Simulation summary

compound; system; functional; remark; ΔWF upon coating [eV]
clean Cu(111) single-crystal surface; ordered monolayer of the phosphonic acid C6H7O3P (R-PO(OH)2 → RPO3H* + ½ H2, R = phenyl), 4.55 molecules per square nanometre, with 2 in the computational cell; optB88-vdW on rev-vdW-DF2 geometries; "this kind of calculation missed its lab check; such changes were mostly too negative; noisy by about 0.05 eV"; -1.14